Q: What does an optimally tuned hybrid (PBE-based, with a spin-orbit correction) give for K<sub>3</sub>NbTeS<sub>3</sub> (space group Pm)?
A: The calculated lowest direct band gap minus fundamental band gap from the optimally tuned hybrid is 0.00 eV.

Task: estimate the HSEsol result for Y<sub>3</sub>BiO<sub>6</sub> (space group R-3).
Answer: calculated E<sub>gap</sub> 3.74 eV

Q: What does DFT-r2SCAN give for LaPrSn6 (space group P4/mmm)?
A: The E<sub>f</sub> is -0.53 eV/atom.

Task: estimate the DFT-r2SCAN result for Hf<sub>2</sub>Fe<sub>3</sub>Si (space group P6<sub>3</sub>/mmc).
Answer: shear modulus μ 113 GPa and tensile modulus 277 GPa

Task: estimate the DFT-r2SCAN result for LiHf<sub>3</sub>NiPd<sub>2</sub>AlSn<sub>2</sub> (space group Imm2).
Answer: net spin moment 0.00 Bohr magnetons per atom

Q: What does DFT-r2SCAN give for Mo2NiRu (space group Pmmn)?
A: The E<sub>f</sub> is 0.00 eV/atom.

Q: What does DFT-r2SCAN give for CoNi<sub>3</sub>Pt<sub>2</sub> (space group C2/m)?
A: The atomic volume is 12.5 Å3/atom.

Task: estimate the DFT-r2SCAN result for ZnBe<sub>4</sub>Te<sub>5</sub> (space group R3m).
Answer: crystallographic density D<sub>x</sub> 5.16 g cm⁻³, energy relative to the most stable decomposition products 19 meV per atom and E<sub>coh</sub> 3.27 eV/atom